{"compound": "aqueous [Cu(C4H3O6)(H2O)3]⁻", "system": "square pyramidal, doublet, ligand bound by 1 alcohol O and 1 carboxyl O, protonated at alcohol O; ligand, in any protonation state: L-tartrate", "method": "ωB97M-V/SMD//B3LYP-D4 with no outer waters", "Wiberg bond order from Cu to the ligand's alcohol O": 0.35, "WBI(Cu–O_carboxyl)": 0.21, "smallest Cu–O(water) Wiberg bond index (WBI)": 0.07, "highest WBI among the Cu–H2O bonds": 0.15}
{"compound": "ZrN", "space_group": "Fm-3m", "system": "dissolved Ag, rich limits set by the pure elements or spontaneous vacancies, ignoring other compounds", "method": "optB86b-vdW on r2SCAN geometries", "remark": "the same calculation in r2SCAN missed its lab check", "activation energy for Zr-vacancy-mediated diffusion at equilibrium under Zr-rich conditions, referenced to the most stable site [eV]": 6.33, "equilibrium activation energy for diffusion by the N vacancy mechanism, relative to its most stable site (Zr-rich limit) [eV]": 3.25, "equilibrium activation energy for diffusion by the Zr vacancy mechanism, relative to its most stable site (N-rich limit) [eV]": 3.35, "activation energy for N-vacancy-mediated diffusion at equilibrium under N-rich conditions, referenced to the most stable site [eV]": 11.54}
{"compound": "scission of surface-bound CHCCH into surface-bound CHC and CH on Rh(111)", "method": "harmonic transition-state theory on RPBE//rev-vdW-DF2", "log10(kf/s⁻¹) at 200 °C": -0.2, "log10(kf/s⁻¹) at 300 °C": 2.2, "log10(kf/s⁻¹) at 400 °C": 3.8, "log10 of the reverse rate coefficient in s⁻¹ per surface site at 300 °C, for unit coverages of the reacting species": 1.8}
{"compound": "gas-phase reaction ZnH(OMe) → Zn(OMe) + H", "method": "PBE0-D3(BJ)", "reactant Zn-H distance to the leaving group [Å]": 1.495, "total Wiberg-Mayer bond order to the leaving ligand": 0.68, "relaxed bond stiffness (inverse compliance) of the bond being cleaved [N/m]": 244, "Σq_Bader over the atoms of the leaving ligand, reactant state [e]": -0.30, "unrelaxed electronic dissociation energy [kJ/mol]": 340}
{"compound": "gas-phase reaction CH3NC(CH3)NCO → CH3NCCH2 + NHCO", "method": "PBE0-D3(BJ)", "remark": "not checked against measurements", "enthalpy of reaction at 298 K [kJ/mol]": 130.8, "entropy change on reaction at a temperature of 298 K and a pressure of 1 bar [J/(mol K)]": 167}
{"compound": "N on O's site in amorphous In-Zn oxide (In:Zn = 2:1)", "system": "at an O site originally bonded to In at 2.04 Å, In at 2.05 Å, In at 2.11 Å, Fermi level at the conduction band minimum, against ½N2 and ½O2", "method": "HISS", "remark": "a learned potential made the glass; not checked against measurements, and a related check on crystals missed; one site in one model", "ΔEf (charge -1) [eV]": 4.04}
{"compound": "amorphous-phase InGaZnO4", "system": "O atom (bonded to 1 Ga and 2 Zn; to 1 In, 1 Ga and 2 Zn without the defect; 3.24 Å from the defect) at an O vacancy holding two H (charge +2; as one H on metal and a hydroxyl; the missing O was bonded to 3 In and 1 Zn; nearest metals In at 1.8 Å, Zn at 2.0 Å, In at 2.4 Å, In at 2.6 Å and Ga at 3.5 Å)", "method": "r2SCAN", "remark": "such values missed their lab check; a learned potential made the glass; includes a lasting rearrangement of the glass", "C_Q(¹⁷O) [MHz]": 3.79, "asymmetry parameter of the nuclear quadrupole interaction": 0.53}
{"compound": "carbon-depositing step CH2C* → CH2* + C* on the (10-15) face of ruthenium", "method": "rev-vdW-DF2", "dTS(C–C) of the breaking bond [Å]": 2.25, "ν‡ (magnitude of the imaginary frequency, fixed slab) [cm^-1]": 304, "net Bader charge of the adsorbate at the transition state [e]": -0.90, "ZPVE correction to the forward barrier height [eV]": -0.08}
{"compound": "adlayer of iPr-dad on Ni-terminated δ-Ni2Si(100) (axes b < a < c)", "system": "1.57 nm² cell, iPr-dad: 1,4-diisopropyl-1,4-diazabutadiene", "method": "optB88-vdW//rev-vdW-DF2", "remark": "not checked against measurements; the surface itself rearranges", "average E_ads at 1.9 adsorbates/nm², negative for exothermic adsorption [eV]": -2.25}
{"compound": "gas-phase dissociation HfCl4(NHMe2)⁻ → HfCl3(NHMe2) + Cl⁻", "method": "ωB97M-V//ωB97X-D3(BJ)", "remark": "not checked against measurements", "ΔE of dissociation at 0 K [eV]": 2.31}
{"compound": "an O vacancy in amorphous Ga-Zn oxide (Ga:Zn = 5:1)", "system": "174-atom sample no. 8", "method": "HSE06 (relaxed in HSE06)", "remark": "a learned potential made the glass; not checked against measurements; the RPA puts such levels lower in energy", "CTL (+2/0) depth from the CBM, most stable site at each charge [eV]": 0.21}
{"compound": "zinc-blende Si0.5Ge0.5", "space_group": "F-43m, #216", "system": "interstitial C atom (C_i), ordered alloy host, Cs-symmetric defect with charge -1", "method": "r2SCAN", "⟨d(C–Si)⟩ (defect C, 2 neighbors, 64-site cell, 1 k-point) [Å]": 1.775, "total spin moment m_spin [μB]": 1}
{"compound": "elementary step SiH2F* + * → SiHF* + H* on Mo(110)", "method": "rev-vdW-DF2", "transition-state Si–H bond length for the bond being broken [Å]": 1.86, "ν‡ (magnitude of the imaginary frequency, fixed slab) [cm^-1]": 373, "net Bader charge of the adsorbate at the transition state [e]": -0.63, "ZPVE correction to the forward barrier height [eV]": -0.03}
{"compound": "polar Pca2₁ phase of ZrO2 with 3.12 cat.% Mg and compensating vacancies on 1.56% of O sites", "system": "(111) film, +2% epitaxial strain, one Zr31MgO63 SQS supercell", "method": "LDA", "remark": "not checked against measurements", "unit-cell dimension a [Å]": 5.244, "b lattice parameter [Å]": 5.059, "c [Å]": 5.067}
{"compound": "the gas-phase dissociative ionization e⁻ + PCl2(NHtBu) → PCl(NHtBu) + Cl⁺ + 2 e⁻", "method": "r2SCAN-D4//ωB97X-D3(BJ)", "remark": "not checked against measurements", "thermodynamic threshold energy at 0 K [eV]": 16.45}
{"compound": "amorphous WO3 slab with a surface OH density of 4.1 per nm², modeling the native oxide on tungsten", "system": "(cyclopentadienyl)tris(dimethylamido)hafnium adsorbed, supercell area of 1.46 nm²", "method": "HSE06-D3(BJ)//r2SCAN+rVV10", "remark": "not checked against measurements; one patch of a glass that a learned potential made", "adsorption energy for molecular (undissociated) adsorption, negative if favourable [eV]": -1.55}